Calculated properties

Neutral interstitial radium in LiRaFeF6 (P312, No. 149) (27 atoms/cell) was studied in AM05+U, where its total magnetic moment per cell equals 13 μ_B and its maximum spin magnetic moment on a single atom equals 4.080 μ_B.
V substituting for Ge in half-Heusler TiPtGe (F-43m) (12.5% V) was studied in LAK, where its total magnetic moment per cell equals 1.002 μ_B and its maximum spin magnetic moment on a single atom equals 1.560 μ_B.
Within mBEEF, a neutral Li vacancy (site 1 of 2) in Cs2Li3GaO4 (Ibam) (40-atom cell) is found to have a total magnetic moment per cell of 1 μ_B and a maximum spin magnetic moment on a single atom of 0.099 μ_B.
Neutral hydrogen at an interstitial site in Ca3InN3 (P6_3/m, No. 176) (28 atoms/cell) was studied in r2SCAN+D4, where its total magnetic moment per cell equals 0.938 μ_B and its maximum spin magnetic moment on a single atom equals 0.049 μ_B.
Within GGA-PBEsol, a neutral gallium vacancy (next to 4 Sb) in In5Ga2AsSb6 (Cm, No. 8) (42 atoms/cell) (remark: doubtful: the moment doesn't fit the electron count, so bands are partly filled on this k-mesh) is found to have a total magnetic moment per cell of 0.758 μ_B and a maximum spin magnetic moment on a single atom of 0.088 μ_B.
Within HLE16, a substitutional arsenic impurity at the silicon site in nickel orthosilicate (Fd-3m, No. 227) (on 1 of 8 sublattice sites) is found to have a total magnetic moment per cell of 31 μ_B and a maximum spin magnetic moment on a single atom of 1.483 μ_B.
Within DFT-LDA, a substitutional niobium impurity at the indium site in 2H-indium arsenide (on 1 of 18 sublattice sites) (remark: doubtful: the moment doesn't fit the electron count, so bands are partly filled on this k-mesh) is found to have a total magnetic moment per cell of 1.613 μ_B and a maximum spin magnetic moment on a single atom of 0.894 μ_B.
Within r2SCAN+rVV10, a substitutional barium impurity at the cesium site (5-fold site) in Cs3MnO3 (P1, No. 1) (on 1 of 12 sublattice sites) is found to have a total magnetic moment per cell of 1 μ_B and a maximum spin magnetic moment on a single atom of 3.220 μ_B.
A neutral selenium vacancy (site 4 of 4) in ordered ZrS0.4Se1.6 (C2/m, No. 12) (30 atoms/cell) was studied in r2SCAN+D3(BJ) (remark: doubtful: the moment doesn't fit the electron count, so bands are partly filled on this k-mesh), where its total magnetic moment per cell equals 1.108 μ_B and its maximum spin magnetic moment on a single atom equals 0.288 μ_B.
A substitutional yttrium impurity at the americium site in a sheet of americium oxybromide (25% Y substitution) was studied in GGA-PBEsol, where its total magnetic moment per cell equals 18 μ_B and its maximum spin magnetic moment on a single atom equals 5.293 μ_B.
A substitutional bromine impurity at the oxygen site in antiperovskite Ba3SnO (on 1 of 8 sublattice sites) was studied in B3LYP, where its total magnetic moment per cell equals 3 μ_B and its maximum spin magnetic moment on a single atom equals 0.029 μ_B.
Within r²SCAN, a substitutional sodium impurity at the chromium site in rock-salt chromium nitride (on 1 of 16 sublattice sites) (remark: not the ground state; doubtful) is found to have a total magnetic moment per cell of 42.48 μ_B.